DFT results

Sc2BiTe(11-20) surface (space group R-3m, rhombohedral), 4.2-Å-thick slab by DFT-LDA → work function 3.87 eV
Pd2AuAg2In2 (space group C2/m), (110) surface, 11.3 Å film by r2SCAN meta-GGA → work function 4.14 eV
RuCo3Cu(11-20) surface (space group R3m, rhombohedral), 3.8-Å-thick slab by DFT (PBEsol) → work function 4.46 eV
CaPd2PAs(100) surface (space group I4mm, tetragonal), 8.4-Å-thick slab by DFT (PBEsol) → work function 4.12 eV